[r2SCAN] Al7 Ca2 Zn1 [P-4m2, No. 115] (remark: metallic, and in good metals electrons carry most of the heat): bulk modulus divided by modulus of rigidity = 1.83, speed of sound (longitudinal) = 6.30 km s⁻¹, shear-wave speed cs = 3.54 km s⁻¹, average sound speed v_avg = 3.94 km s⁻¹, θD = 428 K, minimal lattice thermal conductivity (k_min) = 0.99 W m-1 K-1
[r2SCAN] Ag1 Au1 Ca2 P2 [P-6m2, No. 187] (remark: metallic, and in good metals electrons carry most of the heat): bulk modulus divided by modulus of rigidity = 1.89, speed of sound (longitudinal) = 4.57 km s⁻¹, shear-wave speed cs = 2.55 km s⁻¹, average sound speed v_avg = 2.83 km s⁻¹, θD = 307 K, minimal lattice thermal conductivity (k_min) = 0.71 W m-1 K-1
[r2SCAN] Pd5 Rh1 [P4/mmm, No. 123] (remark: metallic, and in good metals electrons carry most of the heat): bulk modulus divided by modulus of rigidity = 2.69, speed of sound (longitudinal) = 4.90 km s⁻¹, shear-wave speed cs = 2.44 km s⁻¹, average sound speed v_avg = 2.74 km s⁻¹, θD = 332 K, minimal lattice thermal conductivity (k_min) = 0.90 W m-1 K-1
[r2SCAN] La2 S6 Sc1 Ti1 [P2_1/c, No. 14]: bulk modulus divided by modulus of rigidity = 2.19, speed of sound (longitudinal) = 5.56 km s⁻¹, shear-wave speed cs = 2.96 km s⁻¹, average sound speed v_avg = 3.31 km s⁻¹, θD = 351 K, minimal lattice thermal conductivity (k_min) = 0.81 W m-1 K-1
[r2SCAN] MgWB4 [P6/mmm] (remark: metallic, and in good metals electrons carry most of the heat): bulk modulus divided by modulus of rigidity = 1.12, speed of sound (longitudinal) = 7.94 km s⁻¹, shear-wave speed cs = 5.07 km s⁻¹, average sound speed v_avg = 5.57 km s⁻¹, θD = 796 K, minimal lattice thermal conductivity (k_min) = 2.3 W m-1 K-1
[r2SCAN] Sc6NiAl2 [P-62m] (remark: metallic, and in good metals electrons carry most of the heat): bulk modulus divided by modulus of rigidity = 1.81, speed of sound (longitudinal) = 6.21 km s⁻¹, shear-wave speed cs = 3.50 km s⁻¹, average sound speed v_avg = 3.90 km s⁻¹, θD = 421 K, minimal lattice thermal conductivity (k_min) = 0.97 W m-1 K-1
[r2SCAN] Ca1 Mg14 Y1 [P-6m2, No. 187] (remark: metallic, and in good metals electrons carry most of the heat): bulk modulus divided by modulus of rigidity = 4.04, speed of sound (longitudinal) = 4.97 km s⁻¹, shear-wave speed cs = 2.15 km s⁻¹, average sound speed v_avg = 2.42 km s⁻¹, θD = 248 K, minimal lattice thermal conductivity (k_min) = 0.61 W m-1 K-1
[r2SCAN] Ca1 Pt3 Si2 [C2/m, No. 12]: bulk modulus divided by modulus of rigidity = 2.53, speed of sound (longitudinal) = 4.62 km s⁻¹, shear-wave speed cs = 2.35 km s⁻¹, average sound speed v_avg = 2.63 km s⁻¹, θD = 306 K, minimal lattice thermal conductivity (k_min) = 0.79 W m-1 K-1